Computed values

- gaseous BMe2(NHMe2), name: (dimethylamine)dimethylboron: ωB97M-V//ωB97X-D3(BJ) (remark: not checked against measurements; the ion is at best metastable) adiabatic electron affinity (anion is a weakly bound complex of fragments) -0.55 eV
- gaseous Co(C2Me2), name: (2-butyne)cobalt: ωB97M-V//ωB97X-D3(BJ) (remark: not checked against measurements; a ground state's spin is unsure) adiabatic electron affinity Eea 0.50 eV
- gaseous MoOCl2(thf), name: dichlorooxo(tetrahydrofuran)molybdenum: ωB97M-V//ωB97X-D3(BJ) (remark: not checked against measurements; a ground state's spin is unsure) adiabatic electron affinity (anion is a weakly bound complex of fragments) 1.44 eV
- gaseous VCp(OH), name: (cyclopentadienyl)(hydroxo)vanadium: r2SCAN-D4//ωB97X-D3(BJ) (remark: not checked against measurements; the ion is at best metastable) adiabatic electron affinity Eea -0.08 eV, vertical detachment energy of the anion 0.49 eV
- gaseous Mn(CF3)(CO)5, name: pentacarbonyl(trifluoromethyl)manganese: B2GP-PLYP-D3(BJ)//ωB97X-D3(BJ) (remark: not checked against measurements) adiabatic electron affinity (anion is a weakly bound complex of fragments) 1.40 eV, vertical detachment energy (VDE) of the anion as a loosely bound fragment complex 3.44 eV
- gaseous V(SiH3)3, name: tris(silyl)vanadium: PBE0-D3(BJ)//ωB97X-D3(BJ) (remark: not checked against measurements) adiabatic EA with rearrangement of the anion 2.63 eV, vertical electron detachment energy of the rearranged anion 3.19 eV
- gaseous SbCl(OSiMe3), name: chloro(trimethylsiloxo)antimony: ωB97M-V//ωB97X-D3(BJ) (remark: not checked against measurements) adiabatic electron affinity Eea 1.56 eV
- gaseous Ni(CO)2, name: dicarbonylnickel: B2GP-PLYP-D3(BJ)//ωB97X-D3(BJ) (remark: this method's mean absolute error is over its lab check's limit; the double hybrid and the other functionals disagree; spin-contaminated) adiabatic electron affinity Eea -1.30 eV